DFT results

- AlBN2 [P3m1], -0.75% biaxial strain in the (0001) plane: LDA V/N 7.9 A^3/atom
- Pd3Si4 [C2/m], +3% biaxial strain in the (100) plane: PBEsol V/N 15.9 A^3/atom